Calculated properties

According to GGA-PBE, rutile SnO2 (space group P42/mnm) has an E − E(P6222) of -385.7 meV per atom. At the SevenNet-0 (machine-learned potential) level, rutile germanium dioxide (space group P4_2/mnm) shows an E − E(P6222) of -47.20 meV per atom. At the AM05 level, titanium dioxide (space group P3_221) (remark: doubtful: it includes the strain energy of another functional's geometry) shows an E − E(P6222) of 0.01 meV per atom.